First-principles data

We ran ωB97M-V/SMD//B3LYP-D4 on the first intermediate in the aqueous cleavage of the Ga-As bond of Ga(OH)2(H2O)-AsH2 (a cluster model of GaAs) by HCl (3 further explicit waters, etchant at 1 mol/L, its parts already together, a path on which the metal first binds the new group; at this point: with the bond whole and a new group other than water on the metal) and found that its Wiberg index of the scissile Ga–As bond to the leaving group is 0.97, its partial charge on the central Ga from IAO population analysis is 0.91 e, its leaving-arsenic IAO charge is -0.11 e and its Wiberg bond index of the newly formed Ga–Cl bond is 0.79.